- Si-I, Os<sub>i</sub> center, μ<sub>tot</sub>(q = +1) = 1 μB, μ<sub>tot</sub>(q = 0) = 2 μB: r2SCAN (remark: such barriers missed their lab check, and real ones can be far lower) ΔE<sub>b</sub> for h⁺ capture (Marcus), initial charge state 0 0.19 eV
- amorphous Ta<sub>2</sub>O<sub>5</sub> surface bearing 4.7 OH groups per nm², reaction C5H7O2* + H2O → Hacac + OH* at a full inhibitor layer of acetylacetone (enol) (bound by Hacac + OH* → C5H7O2* + H2O; 3.1 per nm²), A = 1.27 nm², P = 10 Pa: transition-state theory on optB88-vdW//r²SCAN+rVV10 (remark: r2SCAN+rVV10 missed its lab check on layers' densities and losses; one patch of a glass that a learned potential made; the slab has a lower form; with estimated vibrations) Arrhenius desorption energy E<sub>des</sub> of the gaseous product, T = 250 °C 1.48 eV, base-10 logarithm of the product desorption rate constant in s⁻¹ at 250 °C 5.4
- low-density a-InGaZnO<sub>4</sub> model with ρ = 4.75 g·cm⁻³, O atom (of those within 4 Å) whose 1s level changes most at interstitial H (charge -1): HSE06 ΔSCF on r²SCAN geometries (remark: not checked against measurements; a learned potential made the glass; without the cell's charged background, about 0.2 eV higher per unit of positive charge; some sites aren't minima in HSE06; some sites include a lasting rearrangement of the glass; most sites probably have a lower form) O 1s XPS binding-energy shift from the element's average in the defect-free film (mean over the 3 sites with a bonding environment of 2 In, 1 Ga and 1 Zn) -0.02 eV, average O 1s BE shift for the 4 sites with 2 In and 1 Zn nearest neighbors (vs. the O mean in the defect-free film) -0.80 eV, O 1s XPS binding-energy shift from the element's average in the defect-free film (mean over the 7 sites with a bonding environment of 1 In, 1 Ga and 1 Zn) -0.72 eV
- a-Si<sub>3</sub>N<sub>4</sub> surface bearing 4.3 NH<sub>2</sub> groups and 4.3 NH groups per nm², reaction N-H* + WF6 → N-WF5* + HF at a full inhibitor layer of acetylacetone (enol) (bound by Hacac + NH2* → C5H7O2* + NH3; 3.4 per nm²), 1.16 nm² surface unit cell: optB88-vdW//r²SCAN+rVV10 (remark: not checked against measurements; a structure isn't fully relaxed; from a constrained structure, not a true saddle; its edge-sharing tetrahedra may be unusually reactive; one patch of a glass that a learned potential made; the slab has a lower form) energy of the transition state with respect to the separated reactants 3.31 eV, barrier height measured from the adsorbed state 3.76 eV, ΔE‡ shift of the TS level by the inhibitor (inhibited − uninhibited, best site on each) 3.80 eV
- As<sub>2</sub>Se<sub>3</sub> in non-crystalline form, reaction As-Se + H2O → As-OH + H-Se of one molecule with one As-Se bond, one representative site, d(As–Se) = 2.5 Å, ∠As–Se–As = 88°, attacked As bound to 3 Se, leaving Se to 2 As: transition-state theory on r²SCAN+rVV10 (remark: not checked against measurements; a learned potential made the glass; the attacked bond doesn't fully break; no tunnelling or back reaction) log₁₀(k<sub>0</sub>/s⁻¹) at 25 °C, with the zero-point term absorbed into the prefactor k<sub>0</sub> 14.6, log10(k/s⁻¹) at 400 °C, with the molecule already next to the bond 4.4, log₁₀ k<sub>eff</sub> (effective rate per bond in s⁻¹, equilibrium with 1 bar gas, 400 °C) -3.7, log₁₀(k<sub>0</sub>/s⁻¹) at 400 °C, with the zero-point term absorbed into the prefactor k<sub>0</sub> 13.3, log10(k/s⁻¹) at 900 °C, with the molecule already next to the bond 7.8, log₁₀ k<sub>eff</sub> (effective rate per bond in s⁻¹, equilibrium with 1 bar gas, 900 °C) 0.2
- the reaction BC* → B* + C* on Si-terminated C54-TiSi2(111): optB88-vdW//rev-vdW-DF2 (remark: not checked against measurements; the surface itself rearranges) Δ<sub>r</sub>E for separately adsorbed species 0.32 eV
- the gas-phase reaction MoI4 + SiH4 → MoHI3 + SiH3I: transition-state theory on CCSD(T)//PBE0-D3(BJ) (remark: not checked against measurements; oxidative addition wasn't searched) log10 of the reaction frequency per molecule (s⁻¹) in 100 Pa of co-reactant at 200 °C -6.7, log10 of the reaction frequency per molecule (s⁻¹) in 100 Pa of co-reactant at 300 °C -5.0, log10 of the reaction frequency per molecule (s⁻¹) in 100 Pa of co-reactant at 400 °C -3.8
- Ru(0001) + (2×2)-O_hcp at θ = 1/4, RuO4 adsorbed, 1.01 nm² surface unit cell: r²SCAN+rVV10 (remark: a lower, reacted state exists) adsorption-induced change in cell dipole moment, positive with the positive end outward -0.20 e Å, ΔWF upon adsorption 0.36 eV, ZPE correction to E<sub>ads</sub> -0.02 eV, harmonic adsorption entropy at 250 °C and 1 bar -173 J/(mol K)
- monoclinic HfO<sub>2</sub>, Li<sub>i</sub> center, 1E20 defects/cm3, charge +1 each, free-carrier scattering off, lattice constants a < b < c: HSE06 (partly with r²SCAN force constants) + T-matrix and Boltzmann transport (remark: the same calculation in r2SCAN missed its lab check on dopants that give free carriers; the defect's scattering is probably a little low; the host's anharmonic force constants fit less well than usual; rough, as an atom is too loosely held to be harmonic) a-axis phonon thermal conductivity at 300 K 12.3 W/(m K), κ<sub>L</sub> along b at 300 K 12.8 W/(m K), κ<sub>ph</sub> (⊥ ab, T = 300 K) 10.4 W/(m K)
- surface reaction CH<sub>2</sub>CHCHCH<sub>2</sub>O(ads) + O(ads) → CH<sub>2</sub>CHCHCHO(ads) + OH(ads) on Rh(111): optB88-vdW//rev-vdW-DF2 (remark: the same calculation in rev-vdW-DF2 missed its lab check; a lower path, on which other bonds change too, may exist; only an estimate, as no saddle converged) activation barrier from reactants adsorbed at infinite separation 1.31 eV
- amorphous Al<sub>2</sub>O<sub>3</sub> surface bearing 7.2 OH groups per nm², reaction [C5H7O2]* + MoCl5 → Cl* + [C5H7O2]MoCl4* at a full inhibitor layer of acetylacetone (enol) (bound by Hacac + OH* → C5H7O2* + H2O; 3.6 per nm²), less one molecule per cell,, 1.11 nm² surface unit cell: r²SCAN+rVV10 (remark: not checked against measurements; one patch of a glass that a learned potential made; the slab has a lower form) reaction energy before product desorption, relative to the separated reactants -0.03 eV
- gaseous (CH3)3CNCNC(CH3)3: ωB97M-V//ωB97X-D3(BJ) (remark: not checked against measurements; the ion is at best metastable) adiabatic electron affinity for forming the anion as weakly bound fragments -0.29 eV
- gaseous Ir(CNMe), name: (methyl isocyanide)iridium: PBE0-D3(BJ)//ωB97X-D3(BJ) (remark: not checked against measurements; includes a large, rough spin-orbit shift) VEA 0.27 eV, adiabatic electron affinity EA_ad 0.81 eV, vertical detachment energy (VDE) of the anion 1.08 eV
- c-BN, B<sub>i</sub> center, charge 0, spin 1/2, about C2v symmetry, nucleus: B with 4 N at 1.52 to 1.57 Å, 4.51 Å from the atom with the most spin, mean of 4 alike: PBEsol on HSE06 geometries isotropic hyperfine parameter a for ¹¹B 5.95 MHz, axial part b of the boron-11 hyperfine tensor (where A∥ = a + 2b) 0.76 MHz, ¹¹B quadrupolar coupling constant C<sub>Q</sub> 0.21 MHz, site spin magnetisation (Voronoi-cell integration) 0.006 electrons
- gaseous InCl3, name: indium trichloride: ωB97M-V//ωB97X-D3(BJ) cation relaxation energy (E<sub>relaxed</sub> − E<sub>neutral</sub> geometry) -0.90 eV, negative-ion energy change on relaxing from the neutral's geometry -1.33 eV
- gas-phase reaction cyclo[CHCHCHCHCHCHCHCH] → cyclo[CCHCHCCHCHCHCH] + H2: rev-vdW-DF2//PBE0-D3(BJ) (remark: the same calculation in ωB97M-V missed its lab check on main-group barriers) enthalpy of activation at 298 K for a single step 408.9 kJ mol⁻¹